Simulation summary

Within r2SCAN, Ta5Ti2C6Si (R3m) (on the lattice of Ta5V2C6Si) is found to have a theoretical band-gap energy of 0.00 eV. Cs4CaPb3Br12 (Im-3m) was studied in HSE06@PBE, where its theoretical band-gap energy equals 3.03 eV. In experiments on unstrained GaS (P63/mmc), the band gap is 2.5 eV. Within HSE06@PBE, beta-gallium monosulfide (+1% equibiaxial strain in (0001)) is found to have a theoretical band-gap energy of 2.17 eV. Tl2ClBr (P4/mmm) was studied in HSE06@PBE, where its theoretical band-gap energy equals 2.70 eV. titanium orthosilicate (Cmmm) was studied in HSE03, where its theoretical band-gap energy equals 2.31 eV. Within HSE06, WMoO6 (Pm) is found to have a theoretical band-gap energy of 2.56 eV. Within PBEsol, Si2CGe (Cm) (+1% biaxial strain in the (010) plane) is found to have a theoretical band-gap energy of 0.00 eV. Within r2SCAN, stannite AZTS ([110], [001] shear strain component = +5.4%) is found to have a theoretical band-gap energy of 0.52 eV. MgY2NiLi (Cmmm) was studied in optB86b-vdW, where its theoretical band-gap energy equals 0.00 eV. Bi4AsTe4I (C2/m) (+1% equibiaxial strain in (100)) was studied in PBE+D3, where its theoretical band-gap energy equals 0.00 eV. Within HSE06@PBE, CdZnS2 (R3m) (-2.4% strain along the [0001] axis, no transverse cell relaxation) is found to have a theoretical band-gap energy of 2.42 eV. MnP-type nickel monogermanide (at 9 GPa) was studied in MS2, where its theoretical band-gap energy equals 0.00 eV.